Computed values

Formula  Symmetry  Case  Functional  Remark  Result  observed
palladium germanide (PdGe2)  I4/mcm, no. 140  -  r2SCAN  -  density of states within about 0.2 eV of the Fermi energy 0.379 states/eV per atom  -
ordered Hg0.5Zn0.5S0.5Te0.5  P3m1, no. 156  under 4.5 GPa pressure  PBEsol  -  (V − V0)/V0 -7.456 %  -
strontium cadmium antimonide (SrCd2Sb2)  P-3m1, no. 164  -  r2SCAN  doubtful: it includes the strain energy of another functional's geometry  ΔHf -0.65 eV per atom  -
TiGeO4  Pmn21  -  PBE  -  me* 0.58 m_0  -
Sr2LaRuO6  R-3  +3% biaxial strain in the (11-20) plane  vdW-DF  -  net magnetic moment μ 0.30 μ_B/atom  -
wurtzite GaAs  -  -  r2SCAN  -  incompressibility 73 GPa  GaAs (zincblende, F-43m): bulk modulus 75.5 GPa (300 K)
HfTiN  Cmmm  -3% biaxial strain in the (100) plane  PBEsol  -  lattice parameter a 7.074 Å; unit-cell edge length b 7.282 Å; c-axis lattice parameter 3.033 Å; ρ_calc 10.22 g/cm³; mean nearest-neighbour distance 2.100 Å; minimum distance from N to its nearest neighbors 2.076 Å  -
Cs2AuInBr6  Fm-3m  -  HSE06  -  theoretical band gap Eg 0.00 eV  -